DFT results

## monoclinic HfO2 (P21/c), Al on Hf's site next to interstitial Cu, charge +1, spin 1/2, about C1 symmetry, nucleus: Cu with 5 O at 1.90 to 2.30 Å, 1 Al at 2.49 Å and 1 Hf at 2.69 Å, part of the defect and with the most spin
DD-PBE0 on HSE06 geometries results
remark: transition-metal guests' couplings missed their lab check; much of the isotropic part may be the PAW potential's error; the orbital term is left out, and may be large
isotropic hyperfine coupling constant a_iso for ⁶³Cu: -323 MHz